| compound | system | functional | remark | quadrupole coupling C_Q of ⁶⁷Zn [MHz] | field-gradient asymmetry η |
|---|---|---|---|---|---|
| low-density a-InGaZnO4 model with ρ = 4.75 g·cm⁻³ | Zn atom (bonded to 4 O; 3.83 Å from the defect) at an O vacancy holding one H (charge -1; as H on metal; the missing O was bonded to 2 In, 1 Ga and 1 Zn; nearest metals Zn at 2.1 Å, Ga at 2.2 Å, In at 2.6 Å, Ga at 3.2 Å and In at 3.2 Å) | DFT (r2SCAN) | such values missed their lab check; a learned potential made the glass; it may ionize in a larger cell; metals trap two of the electrons, and in HSE06 such forms are almost never as stable as charge +1; includes a lasting rearrangement of the glass | 29.4 | 0.22 |